Computed values

At the DFT-PBEsol level, Al6CoCu2Pt (P3m1) shows a formation enthalpy of -0.51 eV atom⁻¹.

At the rMS-RPBEl level, iron diboride (R-3m) shows a formation enthalpy of -0.09 eV atom⁻¹.

According to DFT (LDA), Sn2W (Fddd) (remark: doubtful: it includes the strain energy of another functional's geometry) has a formation enthalpy of 0.14 eV atom⁻¹.

At the optB88-vdW level, Hg2La3Sn4 (C2/m) shows a formation enthalpy of -0.69 eV atom⁻¹.